Simulation summary

sinoite (disilicon dinitride oxide), Mn on the Si site (MnSi), Q = +1, S = 1, ~C1 by r2SCAN on HSE06 geometries => summed spin population Σρ(Mn) 1.78 electrons, summed spin population Σρ(N) 0.11 electrons, summed spin population Σρ(O) 0.04 electrons, summed spin population Σρ(Si) 0.06 electrons
rutile tin dioxide, Mn on the Sn site (MnSn), charge -1, S = 2, approximately C2h symmetry by r2SCAN on HSE06 geometries => summed spin population Σρ(Mn) 3.76 electrons, summed spin population Σρ(O) 0.20 electrons, summed spin population Σρ(Sn) 0.04 electrons
monoclinic zirconia, Mn on the Zr site (MnZr), q = 0, S = 3/2, approximately C1 symmetry by HSE06 => summed spin population Σρ(Mn) 3.09 electrons, summed spin population Σρ(O) -0.12 electrons, summed spin population Σρ(Zr) 0.03 electrons